Calculated properties

Task: estimate the PET-OMat-S (machine-learned potential) result for Co4Ir2MoTa [Cmmm, No. 65] (uniaxial [001] strain of +0.75%).
Answer: V/N 12.9 Å3/atom

Task: estimate the MACE-MPA-0 (machine-learned potential) result for Ti3B2O [C2/m, No. 12].
Answer: V/N 10.8 Å3/atom

Q: What does GGA-PBEsol give for Gd2NBi [P4/nmm, No. 129]?
A: The magnetic moment per atom is 3.50 μB per atom.

Q: What does r2SCAN+D3(BJ) give for SnZr3Se6Te2 [P1, No. 1]?
A: The V/N is 28.0 Å3/atom.

Task: estimate the DFT-LDA result for NbMo2CrN4 [P3m1] (P3m1 order with 4% unlike pairs).
Answer: density of states within about 0.4 eV of the Fermi energy 0.555 states/eV per atom

Task: estimate the r2SCAN+rVV10 result for potassium manganese trichloride [Pm-3m, No. 221] ((111) in-plane biaxial strain of -3%) (remark: doubtful).
Answer: effective mass of electrons 5.25 m0

Task: estimate the r²SCAN result for SnFe2La [P6_3/mmc, No. 194] (remark: doubtful).
Answer: V/N 22.2 Å3/atom

Task: estimate the GGA-PBEsol result for A-site-ordered Mn2NdBaO6.
Answer: reflectance at 589 nm 19.53 %, refractive index at 589 nm 1.980, optical extinction coefficient at a wavelength of 589 nm 0.981, refractive index at 193 nm 2.160 and optical extinction coefficient at a wavelength of 193 nm 0.830